Formula & Symmetry & System & Method & Thermopower at 600 K for a doping level of 1e+18 cm⁻³ [μV/K] & Thermopower at 600 K for a doping level of 1e+19 cm⁻³ [μV/K] & Thermopower at 600 K for a doping level of 1e+20 cm⁻³ [μV/K] & Thermopower at 600 K for a doping level of 1e+21 cm⁻³ [μV/K] \\
\hline
TaBi$_{3}$O$_{7}$ & P$\bar{1}$, no. 2 & holes & HSE06+SOC & 695 & 497 & 301 & 114 \\